Simulation summary

At the r²SCAN level, Sc2PdAu (space group P4/mmm) shows a length of lattice vector a of 3.344 Å and a c-axis lattice parameter of 6.666 Å. According to r²SCAN, MoP (space group P-6m2) has a length of lattice vector a of 3.236 Å and a c-axis lattice parameter of 3.180 Å. In experiments on it, a = 3.222, c = 3.191 Å (hexagonal). At the r²SCAN level, Be on the Si site (Be(Si)) (next to 4 Hf and 4 Si) in hafnium disilicide (HfSi2) (space group C2/c, #15) (1 in 20) shows a length of lattice vector a of 3.652 Å, a lattice parameter b of 14.53 Å, a c-axis lattice parameter of 3.629 Å, a doped-site bond distance d_avg, averaged over the 8 nearest neighbours of 2.647 Å and a volume change per atom of -0.783 %. According to r²SCAN, Cd on the Mg site (Cd(Mg)) in Ba2MgAu3Zn4 (space group P-4m2, #115) (1 in 4) has a length of lattice vector a of 4.490 Å, a c-axis lattice parameter of 11.44 Å, a doped-site bond distance d_avg, averaged over the 4 nearest neighbours of 2.707 Å and a volume change per atom of 0.037 %. At the r²SCAN level, HfMoCr4 (space group F-43m, #216) shows a length of lattice vector a of 6.908 Å. According to r²SCAN, PtPd2Te4Se2 (space group Cm) has a length of lattice vector a of 12.60 Å, a lattice parameter b of 3.948 Å and a c-axis lattice parameter of 8.821 Å. At the r²SCAN level, Si substituting for Al in Nb6PtAl (space group Pm-3) (1 in 4) shows a length of lattice vector a of 5.167 Å, a doped-site bond distance d_avg, averaged over the 12 nearest neighbours of 2.828 Å and a volume change per atom of -0.465 %. According to r²SCAN, Zn substituting for Mg (4-fold site) in Mg2ScCu (space group P4mm) (12.5% Zn) has a length of lattice vector a of 3.146 Å, a c-axis lattice parameter of 7.669 Å, a doped-site bond distance d_avg, averaged over the 4 nearest neighbours of 2.579 Å and a volume change per atom of -2.941 %.